formula; space group; case; functional; remark; result
CuRhSiS4; Imma; -; r²SCAN; -; "lattice constant a 6.840 Å; lattice constant b 6.994 Å; lattice constant c 9.651 Å"
tetragonal BaWO4; -; point defect Lu_Ba, 1 out of 4; r²SCAN; -; largest spin moment on one atom 0.317 μB
Ga3Al2N2P3(100) surface; I-4m2, no. 119; 5.4 Å thick layer; r²SCAN; doubtful: the gap is so narrow that the bands may be crossed or inverted; calculated band gap 0.0 eV
Ti2WRu(110) surface; P4/mmm, no. 123; 10.9 Å thick layer; optB88-vdW; -; work function 4.6 eV